GGA-PBEsol gives rhombohedral lanthanum gallium oxide ((0001)-plane biaxial strain: -1.5%) a strain energy per atom of 6.537 meV atom⁻¹ and an average of the two in-plane principal stresses (tension taken as positive) of -5.790 GPa.

RPBE predicts that corundum divanadium trioxide (remark: doubtful) has a density of states N(E) averaged over approximately E<sub>F</sub> ± 0.2 eV of 0.259 states/eV per atom and a spin polarisation near the Fermi level of 34.02 %.

GGA-PBE gives Hf<sub>3</sub>Zr<sub>2</sub>CN<sub>4</sub> (R3m) ((10-10)-plane biaxial strain: -1%) a density of states N(E) averaged over approximately E<sub>F</sub> ± 0.2 eV of 0.292 states/eV per atom.

MACE-MPA-0 (machine-learned potential) gives CoPtNi<sub>6</sub>Si<sub>4</sub> (Pm) a Voigt–Reuss–Hill shear modulus of 62.96 GPa and a Young's modulus (Voigt–Reuss–Hill average) of 169.7 GPa.

GGA-PBEsol gives Ba<sub>2</sub>F<sub>3</sub>Cl (R3m) (at the lattice parameters of Sr<sub>2</sub>F<sub>3</sub>Cl) a calculated lowest direct bandgap of 6.187 eV.

GFN1-xTB (tight binding) gives B20 cobalt monosilicide (P2<sub>1</sub>3) a volume of 11.5 Å3/atom.

SCAN predicts that cubic perovskite lead metastannate has a ΔE<sub>f</sub> of -1.53 eV/atom.

GGA-PBE gives RuV<sub>3</sub>O<sub>8</sub> (Cmmm) ([001] axis strained uniaxially by -1.5%) (remark: doubtful) a distance from oxygen to the furthest atom in its first coordination sphere of 2.002 angstrom and a ⟨ε<sub>⊥</sub>⟩ of 0.432 %.